Calculated properties

Crystal & Space group & System & Functional & Remark & Formation energy relative to that of interstitial N next to a vacancy of Hf [eV] \\
\hline
AlHf & Cmcm, No. 63 & N at a vacancy of Al near Al on Hf's site & r2SCAN & not checked against measurements & -0.44 \\